Simulation summary

Calculations on V_Hg^0 (site 2 of 3) in wattersite CrHg5O6 (relative to the pure elements, supercell of 24 atoms) with WC yield a defect formation energy of 1.40 eV.

With DFT-HSE06, we obtain for a neutral Sc-on-Cu antisite in ScTiCu4Al2 [P4/mmm] (32-atom cell, from the pure elements) (remark: doubtful: it includes the strain energy of another functional's geometry) a defect formation energy of 2.31 eV.